DFT results

Calculations on an O vacancy near the interface of amorphous HfO2 on amorphous SiO2 (5.5 Å into the amorphous HfO2 from interface 1, total charge 0, reaction: the O vacancy + H2 → 2 H on its cations) with r²SCAN (remark: one path at one site in one model; not checked against measurements) yield a ΔE‡ (forward) of 0.07 eV, an Ea,rev of 2.27 eV and a reaction energy ΔEr (EFS − EIS) of -2.19 eV.

Calculations on a Si dangling bond (backed by three Si, a model of the Pb1 centre) near the interface of Si4O5N2/Si(001) (1.0 Å into the Si from interface 2, total charge 0, reaction: Si-H + H2O → Si-OH + H2) with r²SCAN (remark: one path at one site in one model; the bonds that change differ from those named; not checked against measurements) yield a ΔE‡ (forward) of 2.10 eV.

Calculations on a regular indium–oxygen bond near the interface of amorphous SiO2 deposited on amorphous InGaZnO4 (model 2) (0.4 Å into the amorphous SiO2 from interface 1, total charge 0, reaction: In-O + H2O → In-OH + H-O) with r²SCAN (remark: one path at one site in one model; the bonds that change differ from those named; an end point may not be fully relaxed; the start differs between HSE06 and r2SCAN; not checked against measurements) yield a ΔE‡ (forward) of 1.46 eV.

Calculations on a Si dangling bond (backed by three O) near the interface of SiO2 on the polar faces of 4H-SiC (4.6 Å into the amorphous SiO2 from interface 1, the Si face, (0001), of 4H-SiC against SiO2, total charge 0, reaction: Si• + HCl → Si-Cl + H) with HISS (remark: one path at one site in one model; a higher saddle may be missing; not checked against measurements) yield a ΔE‡ (forward) of 0.43 eV and an Ea,rev of 0.73 eV.